Calculations on B1 manganese(II) oxide with PBE0 yield a calculated Eg (direct) of 4.34 eV and a calculated density of 5.42 g cm⁻³. Measurements on MnO (Fm-3m) find a density of 5.4 g/cm³ (298 K). Calculations on Ca4FeSe5 (R-3m, No. 166) with DFT (r2SCAN) yield a magnetization M of 0.0 μB per atom. Calculations on Y3CHSe2 (P6_3/mmc, No. 194) with DD-r²SCANH with spin-orbit coupling yield a calculated energy gap of 0.9 eV. With DFT (r2SCAN), we obtain for NaScAs2O7 (C2, No. 5) a V/N of 13 Å³/atom. With hybrid DFT (HSE06), we obtain for Bi2Mn2S5 (R-3m, No. 166) a V/N of 27 Å³/atom. With r²SCAN+U, we obtain for PbFe2V2O8F2 (C2/m, No. 12) a magnetization M of 0.0 μB per atom. With PBEsol+U+V (U and V by linear response), we obtain for LiVCl3 (P6_322, No. 182) (element: V) a PBEsol+U+V band gap of 4.93 eV. Calculations on ScGa3P4 (P-43m) with hybrid DFT (HSE06) yield a calculated energy gap of 2.2 eV. With r²SCAN+rVV10, we obtain for sodium hexachloropalladate(IV) (R-3, No. 148) a calculated density of 2.95 g cm⁻³ and an atomisation energy per atom of 2.93 eV atom⁻¹. Calculations on Tl2MnCr2O6 (C2/c, No. 15) with r²SCAN+rVV10 yield a bulk modulus B of 39 GPa. With DFT (PBE), we obtain for antifluorite Be2Si a formation enthalpy of 0.2 eV atom⁻¹. Calculations on CoGeF8 (P2_1/c, No. 14) with r²SCAN+U yield a formation enthalpy of -2.1 eV atom⁻¹.